Computed values

Compound & Space group & Case & Theory & Remark & Result \\
\hline
Y-Rh-Bi compound YRhBi$_{2}$ & P4/nmm & - & r2SCAN-L & - & electronic density of states near the Fermi level (within about 0.2 eV) 0.699 states/eV per atom \\
Mg-In-Bi compound Mg$_{14}$InBi & P4/mmm & neutral antisite Bi on the Mg sublattice (site 3 of 5), 32-atom supercell & r2SCAN+D3(BJ) & - & electronic density of states near the Fermi level (within about 0.4 eV) 0.395 states/eV per atom \\
BaSr4Zn & P4/mmm & (101) surface, 11.6 Å film & DFT (LDA) & - & γ$_{surf}$ 0.82 J m⁻² \\
Zn$_{8}$AgSe$_{9}$ (zinc silver selenide) & R3m & large pair separation & DFT-r2SCAN & - & unit-cell edge length a 12.02 Å; lattice parameter c 19.93 Å; shortest Ag–Ag distance 6.675 Å \\
Zn$_{5}$In$_{2}$Te$_{4}$Se$_{4}$ & C2 & - & PET-OMAD-S+D3(BJ) (machine-learned potential) & - & bulk modulus B 47 GPa \\
Co-Fe-Ru-Ni compound Co$_{8}$Fe$_{3}$Ru$_{3}$Ni$_{2}$ & Fmm2 & - & DFT-HSE06 & doubtful: it includes the strain energy of another functional's geometry & formation enthalpy 0.07 eV/atom \\
Sr-Rh-Au-Ga compound SrRhAuGa$_{2}$ & P4/nmm & (110) surface, 8.7 Å thick film & DFT-PBEsol & - & WF 3.78 eV \\
ScIn3N4 & R3m & S substituting for N (site 2 of 4), 1 in 16 & DFT-r2SCAN & - & unit-cell edge length a 3.563 Å; lattice parameter c 34.80 Å; mean dopant–neighbour distance over the 4 closest atoms 2.466 Å; lattice volume change on a per-atom basis 3.776 % \\
ZrPd2Cu & I4/mmm & - & PET-MAD-S 1.6 (machine-learned potential) & - & average volume per atom 15.4 A^3/atom \\
CuAl7 & P1 & neutral Cu-on-Al antisite (next to 12 Al), 32-atom cell, Al-rich & r2SCAN+D4 & doubtful: it includes the strain energy of another functional's geometry & E$_{f}$ -0.03 eV \\
Ca-Ir compound Ca$_{4}$Ir & I4$_{1}$/amd & - & DFT-HSE06 & - & electronic density of states near the Fermi level (within about 0.4 eV) 0.468 states/eV per atom \\
(100)-oriented Ga$_{3}$Al$_{2}$As$_{2}$Sb$_{3}$ surface & I$\bar{4}$m2 & 6.3 Å thick film & DFT-r2SCAN & doubtful: the cells may differ in a second way, such as a distortion that only some of them made, so their differences needn't come from the stated change & conduction band minimum below the vacuum level 4.77 eV \\